First-principles data

RbAs (space group P2₁2₁2₁)
functional: r2SCAN meta-GGA
net magnetization: 0.00 μB per atom

Ga₃Sb₂H₃ (space group P2₁)
functional: r2SCAN+D4
net magnetization: 0.00 μB per atom

Zn(BH₄)₂ (space group I4₁22)
functional: r2SCAN meta-GGA
net magnetization: 0.00 μB per atom

La₃TaSb₅ (space group P6₃/mcm)
functional: r2SCAN+rVV10
net magnetization: 0.00 μB per atom

Ca₅Pd₆Ge₆ (space group Im3̄m)
functional: r2SCAN meta-GGA
net magnetization: 0.00 μB per atom

NaSrRh₄B₄ (space group F222)
functional: r2SCAN meta-GGA
net magnetization: 0.00 μB per atom

TlSbS₂ (space group C2/c)
functional: r2SCAN meta-GGA
net magnetization: 0.00 μB per atom

Sr₂TaCu₃P₄ (space group P4₂/mcm)
functional: r2SCAN meta-GGA
net magnetization: 0.00 μB per atom

Ca2CuZn2P3 (space group P63/mmc)
functional: r2SCAN meta-GGA
net magnetization: 0.00 μB per atom

LiLa₂Sn₄ (space group Amm2)
functional: r2SCAN meta-GGA
net magnetization: 0.00 μB per atom

Li₂Cu (space group I4/mmm)
functional: r2SCAN meta-GGA
net magnetization: 0.00 μB per atom

YCu₂H (space group P4/nmm)
functional: DFT (PBE)
net magnetization: 0.00 μB per atom